Computed values

Q: What does HSE06 hybrid DFT give for the H$_{i}$–V$_{B}$ pair in cubic boron arsenide (F$\bar{4}$3m) (remark: shallow levels aren't counted)?
A: The highest thermodynamically stable charge state is 0 e and the lowest stable net charge is -2 e.

Q: What does HSE06 hybrid DFT give for the Mg$_{Al}$–Mg$_{Al}$ pair in aluminum nitride (remark: shallow levels aren't counted)?
A: The highest thermodynamically stable charge state is 1 e and the lowest stable net charge is -2 e.

Task: estimate the HSE06 hybrid DFT result for Mg on Hf's site next to Mg on Hf's site in HfZrO4 (Pc) (an ordered alloy) (remark: the host may rearrange around Mg_Hf–Mg_Hf(0); shallow levels aren't counted).
Answer: highest thermodynamically stable charge state 0 e

Task: estimate the HSE06 hybrid DFT result for the In$_{Ga}$–Be$_{Ga}$ pair in beta-gallium(III) oxide (C2/m) (remark: shallow levels aren't counted).
Answer: highest thermodynamically stable charge state 1 e and lowest stable net charge -1 e